Computed values

Formula; Case; Method; Remark; Substitution energy [eV]
cubic silicon diarsenide; Te_As center, substitution level 1/16; r2SCAN; doubtful: it includes the strain energy of another functional's geometry; 0.80